Calculated properties

MEAM (force field) run on PtNi5 [P4/mmm], (110) surface, 7.3 Å film finished: surface energy γ = 1.88 J m⁻²